Computed values

We ran DFT-r2SCAN on orthorhombic SeO₂ [Ama2] (remark: with a line 83% as strong at 691 cm⁻¹) and found that its phonon frequency with the largest IR intensity is 493 cm^-1.

When monoclinic KNa₂B₃O₆ [C2/c] is calculated with DFT-r2SCAN, the phonon frequency with the largest IR intensity is 1439 cm^-1, the maximum IR mode intensity is 1555 km/mol per formula unit, the ΣI_IR/V (all modes) is 48.82 km/mol per Å³, the fraction of the total IR intensity in the strongest line is 22 % and the frequency of the highest optical mode at q = 0 neglecting LO–TO splitting is 1565 cm^-1.

We ran DFT-r2SCAN on tetragonal NaN₃ [I4/mcm] and found that its phonon frequency with the largest IR intensity is 2149 cm^-1, its maximum IR mode intensity is 1456 km/mol per formula unit, its ΣI_IR/V (all modes) is 35.18 km/mol per Å³, its fraction of the total IR intensity in the strongest line is 82 % and its frequency of the highest optical mode at q = 0 neglecting LO–TO splitting is 2149 cm^-1.

We ran DFT-PBEsol on rhombohedral Rb₂Sr(TeO₃)₂ [R-3] and found that its phonon frequency with the largest IR intensity is 672 cm^-1, its maximum IR mode intensity is 2619 km/mol per formula unit, its ΣI_IR/V (all modes) is 19.29 km/mol per Å³, its fraction of the total IR intensity in the strongest line is 61 % and its frequency of the highest optical mode at q = 0 neglecting LO–TO splitting is 727 cm^-1.

We ran DFT-PBEsol on cubic CsPd₂H [Fd-3m] and found that its phonon frequency with the largest IR intensity is 1029 cm^-1, its maximum IR mode intensity is 794 km/mol per formula unit, its ΣI_IR/V (all modes) is 11.80 km/mol per Å³, its fraction of the total IR intensity in the strongest line is 94 % and its frequency of the highest optical mode at q = 0 neglecting LO–TO splitting is 1144 cm^-1.

When monoclinic Sc(SCN)S [P2₁/m] is calculated with r²SCAN+rVV10, the phonon frequency with the largest IR intensity is 1921 cm^-1, the maximum IR mode intensity is 3377 km/mol per formula unit, the ΣI_IR/V (all modes) is 54.76 km/mol per Å³, the fraction of the total IR intensity in the strongest line is 62 % and the frequency of the highest optical mode at q = 0 neglecting LO–TO splitting is 1990 cm^-1.

When monoclinic MoO₃·H₂O [P2₁] is calculated with r²SCAN+rVV10, the phonon frequency with the largest IR intensity is 614 cm^-1, the maximum IR mode intensity is 2440 km/mol per formula unit, the ΣI_IR/V (all modes) is 143.32 km/mol per Å³ and the frequency of the highest optical mode at q = 0 neglecting LO–TO splitting is 3683 cm^-1.

When LiScS2 [P3m1] is calculated with DFT-r2SCAN, the phonon frequency with the largest IR intensity is 243 cm^-1, the maximum IR mode intensity is 1344 km/mol per formula unit, the ΣI_IR/V (all modes) is 31.55 km/mol per Å³, the fraction of the total IR intensity in the strongest line is 54 % and the frequency of the highest optical mode at q = 0 neglecting LO–TO splitting is 413 cm^-1.

When monoclinic LiAl(SO₄)₂ [C2/m] is calculated with DFT-r2SCAN, the phonon frequency with the largest IR intensity is 1045 cm^-1, the maximum IR mode intensity is 1814 km/mol per formula unit, the ΣI_IR/V (all modes) is 64.90 km/mol per Å³, the fraction of the total IR intensity in the strongest line is 22 % and the frequency of the highest optical mode at q = 0 neglecting LO–TO splitting is 1327 cm^-1.

We ran r²SCAN+rVV10 on tetragonal Ba₂HfS₄ [I4/mmm] and found that its phonon frequency with the largest IR intensity is 370 cm^-1, its maximum IR mode intensity is 1603 km/mol per formula unit, its ΣI_IR/V (all modes) is 26.57 km/mol per Å³, its fraction of the total IR intensity in the strongest line is 32 % and its frequency of the highest optical mode at q = 0 neglecting LO–TO splitting is 370 cm^-1.

When Rb2Ga12Se13 [P-6] is calculated with r²SCAN+rVV10 (remark: with a line 84% as strong at 214 cm⁻¹), the phonon frequency with the largest IR intensity is 204 cm^-1.

We ran DFT-r2SCAN on monoclinic SrCa₂(O₂)₃ [C2] and found that its phonon frequency with the largest IR intensity is 256 cm^-1, its maximum IR mode intensity is 651 km/mol per formula unit, its ΣI_IR/V (all modes) is 22.22 km/mol per Å³, its fraction of the total IR intensity in the strongest line is 24 % and its frequency of the highest optical mode at q = 0 neglecting LO–TO splitting is 897 cm^-1.

When tetragonal Cs₂SrH₂F₂ [I4/mmm] is calculated with DFT-r2SCAN, the phonon frequency with the largest IR intensity is 326 cm^-1, the maximum IR mode intensity is 2916 km/mol per formula unit, the ΣI_IR/V (all modes) is 38.67 km/mol per Å³, the fraction of the total IR intensity in the strongest line is 43 % and the frequency of the highest optical mode at q = 0 neglecting LO–TO splitting is 915 cm^-1.

When monoclinic CsNbMoO₆ [Cc] is calculated with DFT-r2SCAN (remark: with a line 97% as strong at 435 cm⁻¹), the phonon frequency with the largest IR intensity is 508 cm^-1.